Computed values

## wolframite-type indium orthovanadate
LDA (VWN) results
remark: doubtful: it includes the strain energy of another functional's geometry
ΔE relative to Cmcm: 4.45 meV atom⁻¹

## magnesium molybdate in #15
MS1 results
remark: doubtful: it includes the strain energy of another functional's geometry
ΔE relative to Cmcm: 49.49 meV atom⁻¹

## ZrSi2 in Cmmm
HSE06 results
remark: doubtful: it includes the strain energy of another functional's geometry
ΔE relative to Cmcm: 106.9 meV atom⁻¹